[SevenNet-0 (machine-learned potential)] ZrCoGe2 (space group P4/nmm): elastic constant C44 = 43.11 GPa, Poisson's ratio (Hill average) = 0.319, longitudinal speed of sound in a polycrystal = 4.505 km/s, transverse speed of sound in a polycrystal = 2.324 km/s, elastic Debye temperature = 307.3 K
[HSE06 hybrid DFT] Zn8AlGa (space group C2/m), -1% biaxial strain in the (001) plane (remark: doubtful: it relaxed to a cell whose proportions differ from the given one's by over 8%): volume = 15 Å³ per atom
[r2SCAN+D3(BJ)] C10H12O8 (space group P-1), at 4.5 GPa: lattice constant a = 4.592 Å, lattice constant b = 6.646 Å, lattice constant c = 8.190 Å, density = 1.831 g/cm³, mean distance to the nearest neighbour = 1.163 Å, shortest distance from C to its first shell of neighbours = 1.079 Å
[PET-OMat-S (machine-learned potential)] CoZr4N5 (space group I4/m) (remark: not the ground state): shear modulus (Hill average) = 106.2 GPa, Young's modulus (Hill average) = 276.1 GPa, elastic constant C11 = 386.4 GPa, elastic constant C12 = 172.7 GPa, elastic constant C13 = 123.5 GPa, elastic constant C33 = 454.6 GPa